{"compound": "GaAlPBi", "space_group": "Pmm2, no. 25", "method": "PBE", "shear modulus (Hill average) [GPa]": 29.33, "Young's modulus (Hill average) [GPa]": 74.39, "Poisson's ratio (Hill average)": 0.268, "longitudinal speed of sound in a polycrystal [km/s]": 4.195, "transverse speed of sound in a polycrystal [km/s]": 2.361, "elastic Debye temperature [K]": 262.1}
{"compound": "V2Se5", "space_group": "Pmmn, no. 59", "method": "LAK", "density of states within about 0.4 eV of the Fermi level [states/eV per atom]": 0.503, "spin polarisation near the Fermi level [%]": 53.56, "largest spin moment on one atom [μB]": 1.339}
{"compound": "NdNiGe4", "space_group": "Cmmm, no. 65", "method": "PBE", "lattice constant a [Å]": 4.036, "lattice constant b [Å]": 28.12, "lattice constant c [Å]": 4.142}
{"compound": "Ti2MoVSi4", "space_group": "Pmm2, no. 25", "method": "PBE", "calculated band gap [eV]": 0.00}
{"compound": "wurtzite InSb", "system": "started as wurtzite", "experiment": "InSb (F-43m): bulk modulus = 46.5 GPa (300 K, from single-crystal elastic constants)", "method": "PET-MAD-S 1.6 (machine-learned potential)", "bulk modulus [GPa]": 44}
{"compound": "beta-quartz SiO2", "method": "LDA", "energy relative to the P6422 structure [meV/atom]": 0.00}
{"compound": "Ba2SnNbO6", "space_group": "P4/mmm", "method": "SevenNet-l3i5 (machine-learned potential)", "volume [Å³ per atom]": 14.8}
{"compound": "Ga2GeSiO7", "space_group": "Cm, no. 8", "method": "revPBE", "mean electron effective mass [electron masses]": 0.33}
{"compound": "MgAlB2C2", "space_group": "Pmm2, no. 25", "method": "PBEsol", "density of states within about 0.2 eV of the Fermi level [states/eV per atom]": 0.188}
{"compound": "NiCu4", "space_group": "R-3m", "method": "MACE-MPA-0 (machine-learned potential)", "elastic constant C44 [GPa]": 45.84, "Poisson's ratio (Hill average)": 0.329, "longitudinal speed of sound in a polycrystal [km/s]": 4.943, "transverse speed of sound in a polycrystal [km/s]": 2.495, "elastic Debye temperature [K]": 366.2}
{"compound": "CaCd2P2", "space_group": "P-3m1", "system": "at 1.5 GPa", "method": "r²SCAN", "mean electron effective mass [electron masses]": 0.18}
{"compound": "PtSe2", "system": "two-dimensional structure, +2.4% uniaxial strain in its plane, at right angles to a shortest lattice vector, other dimensions held", "method": "PBEsol", "electron affinity [eV]": 4.42}